Formula & Symmetry & System & experimental value & Method & Conduction band minimum below the vacuum level [eV] \\
\hline
titanium dioxide-II & - & (001) surface plane, 9.8 Å slab & TiO2 (rutile, P42/mnm): electron affinity 4 eV & DFT-HSE06 & 3.95 \\
Cd2SeTe & P3m1 & (11-20) surface, 6.6 Å film & - & DFT-PBEsol & 3.74 \\